NbZn16 [Cmcm] was studied in DFT (r2SCAN), where its ρλ along the worst axis equals 36.3 ×10⁻¹⁶ Ω m².
MnAu4In [P4/mmm] was studied in DFT (r2SCAN), where its ρλ along the worst axis equals 47.7 ×10⁻¹⁶ Ω m².
In12GeBi3 [P4/mmm] was studied in DFT (r2SCAN), where its ρλ along the worst axis equals 11.2 ×10⁻¹⁶ Ω m².
VMoB3 [Cmcm] was studied in DFT (r2SCAN), where its ρλ along the worst axis equals 18.6 ×10⁻¹⁶ Ω m².